Computed values

HSEsol gives monoclinic Ba2SbSnP(010) surface in P21/m, no. 11 (6.9 Å thin film) a calculated lowest direct bandgap of 1.246 eV.
rigid-ion Morse (force field) predicts that Ba2Zr3O8 in C2/m (remark: without LO-TO splitting) has a highest optical phonon frequency at Γ of 767 cm^-1.
PBEsol+D3(BJ) predicts that MgLi3 in Pm-3m has an electronic density of states near the Fermi level (within about 0.4 eV) of 0.431 states/eV per atom.
LDA predicts that orthorhombic Ti2N2O in Cmc21, no. 36 has a Hill-averaged shear modulus GH of 25.02 GPa, a Hill Young's modulus EH of 68.81 GPa, a Voigt-Reuss-Hill Poisson ratio ν_VRH of 0.375, a longitudinal sound speed in the polycrystalline material of 6.534 km/s and a transverse wave speed cT in a polycrystalline solid of 2.920 km/s.
optB88-vdW predicts that a neutral calcium antisite on the aluminum site in tetragonal CaZn2Al2 in I4/mmm, no. 139 (supercell size: 25 atoms) has an electronic density of states near the Fermi level (within about 0.4 eV) of 0.369 states/eV per atom.
r2SCAN gives Sn substituting for Al in La4AgZn2Al in R-3m (1 in 4) an electronic density of states near the Fermi level (within about 0.4 eV) of 0.914 states/eV per atom.
SevenNet-l3i5 (machine-learned potential) predicts that neutral hydrogen at an interstitial site in tetragonal Co2NiCuAl4 in P4/mmm, no. 123 (32-site supercell, all Δμ = 0 relative to the elemental phases) has a formation energy E_f of 0.2 eV.
r²SCANh gives Cd2SSe in Pmm2 a calculated largest energy gap near the Fermi level of 1.738 eV and a calculated electronic gap between occupied and empty levels of 1.738 eV.
N12 predicts that orthorhombic H2MnOCl2(100) surface in Pnma, no. 62 (4.4 Å thin film) has an electron affinity (EA) of 3.9 eV.
PBEsol gives Ca3Ag2F8 in P2/m a mean atomic volume of 18 Å3/atom.
r2SCAN gives antimony incorporated on the indium sublattice in InP (substituted fraction x = 1/16) a cell length a of 5.937 Å, a doped-site bond distance d_avg, averaged over the 4 nearest neighbours of 2.709 Å and a volumetric strain based on volume per atom of 1.528 %.
optB88-vdW gives cubic Nb4SbSe8(001) surface in F-43m, no. 216 (15.8 Å thin film) (remark: doubtful: it includes the strain energy of another functional's geometry) a specific surface energy of 0.4 J m⁻².
MS-B86bl predicts that lead incorporated on the indium sublattice in D019 Ti3In in P63/mmc, no. 194 (substituted fraction x = 1/6) has an electronic density of states near the Fermi level (within about 0.4 eV) of 1.144 states/eV per atom.
r²SCAN+D3(BJ) predicts that Pt3S2Se2Te2 in P3m1 has an electronic density of states near the Fermi level (within about 0.4 eV) of 0.306 states/eV per atom.
PBEsol gives bromine incorporated on the sulfur sublattice (site 2 of 3) in orthorhombic Cu2CdSiS4 in Pmn21, no. 31 (substituted fraction x = 1/16) a total spin moment per cell of 0.926 μB and a largest single-site spin moment (m_max) of 0.219 μB.
PBEsol+DMFT predicts that a neutral vacancy on the cobalt sublattice in tetragonal YCoSb2 in P4/nmm, no. 129 (supercell size: 32 atoms) has a max. long-lived d moment (PM state) of 0.567 μB and a maximum instantaneous local moment of a d shell of 1.451 μB.